DFT results

formula & space group & case & theory & lattice thermal conductivity κ$_L$ of an individual 100 nm crystallite along the a axis [W m⁻¹ K⁻¹] & intragrain lattice thermal conductivity along b for a grain size of 100 nm [W m⁻¹ K⁻¹] & lattice contribution to the thermal conductivity along c within one grain of size 100 nm [W m⁻¹ K⁻¹] \\
\hline
ZnSnAsP & R3m & at 300 K & r²SCAN & 9.2 & 9.2 & 3.9 \\
GaPSSe$_3$ & #1 & temp. 300 K & r²SCAN+rVV10 & 2.4 & 2.4 & 2.9 \\
LuNbO$_4$ & #13 & temp. 300 K & r²SCAN & 4.0 & 3.6 & 4.8 \\
GeTe$_4$Zr & #36 & temp. 600 K & r²SCAN+rVV10 & 2.8 & 0.32 & 0.95 \\
AsLaOZn & #166 & temp. 600 K & r²SCAN & 2.8 & 2.8 & 1.4 \\
AlBeLa$_3$S$_7$ & #173 & temp. 600 K & r²SCAN & 0.83 & 0.83 & 1.5 \\
Ca4MgSi2N6 & Fddd & at 600 K & r²SCAN & 3.3 & 1.7 & 1.7 \\
CuHg$_2$InS$_4$ & #31 & temp. 300 K & r²SCAN & 1.3 & 0.61 & 0.74 \\
CsO$_8$V$_3$ & #11 & temp. 600 K & r²SCAN & 1.4 & 1.4 & 0.54 \\
GeS & #11 & temp. 600 K & r²SCAN+rVV10 & 1.4 & 3.3 & 0.82 \\
Rh$_5$Sb$_5$Ta$_4$ & #82 & temp. 300 K & r²SCAN & 5.4 & 5.4 & 5.7 \\
MnTi4(PO4)6 & R-3 & at 300 K & r²SCAN+U & 1.8 & 1.8 & 1.4 \\
Cu$_3$STaTe$_3$ & #160 & temp. 600 K & r²SCAN+rVV10 & 1.6 & 1.6 & 1.5 \\
O$_6$RhTeY & #163 & temp. 300 K & r²SCAN & 9.1 & 9.1 & 5.8 \\
Al$_2$Ga$_2$GeO$_8$ & #12 & temp. 600 K & r²SCAN & 3.7 & 12 & 4.8 \\
BaMn$_2$O$_8$V$_2$ & #142 & temp. 300 K & r²SCAN+U & 1.4 & 1.4 & 2.2 \\
AgAsCaO$_4$ & #63 & temp. 300 K & r²SCAN & 2.0 & 1.7 & 3.8 \\
Al$_4$As$_4$CdSe & #160 & temp. 600 K & r²SCAN & 6.6 & 6.6 & 1.2 \\
Mn$_2$O$_4$Ti & #95 & temp. 300 K & r²SCAN+U & 3.8 & 3.8 & 3.9 \\
Fe$_4$Se$_3$Te & #38 & temp. 300 K & r²SCAN+rVV10 & 4.9 & 3.8 & 0.75 \\
matlockite-type BrCaH & - & temp. 300 K & r²SCAN+rVV10 & 4.0 & 4.0 & 1.5 \\
CsLuO$_8$W$_2$ & #13 & temp. 600 K & r²SCAN & 0.51 & 1.1 & 1.8 \\
Ga7Te10 & R32 & at 600 K & r²SCAN+rVV10 & 0.35 & 0.35 & 0.59 \\
Sr3US6 & R-3c & at 300 K & r²SCAN+rVV10 & 1.4 & 1.4 & 1.0 \\
ClOV & #59 & temp. 600 K & r²SCAN+U+rVV10 & 7.3 & 6.6 & 0.53 \\
BiCa$_2$O$_6$Sc & #14 & temp. 600 K & r²SCAN & 1.9 & 1.9 & 2.0 \\
Sr3Ca5Te8 & R-3m & at 300 K & r²SCAN+rVV10 & 3.7 & 3.7 & 3.8 \\
BiF$_7$Si & #4 & temp. 300 K & r²SCAN & 1.0 & 1.2 & 0.91 \\
MnO$_6$SbSr$_2$ & #87 & temp. 600 K & r²SCAN+U & 2.1 & 2.1 & 2.0 \\
alpha-BLi$_3$O$_3$ & - & temp. 600 K & r²SCAN & 3.5 & 2.9 & 3.6 \\
Ag$_2$GeMgS$_4$ & #82 & temp. 300 K & r²SCAN & 0.62 & 0.62 & 0.52 \\
CaSr$_3$Te$_4$ & #65 & temp. 300 K & r²SCAN+rVV10 & 4.5 & 4.2 & 4.8 \\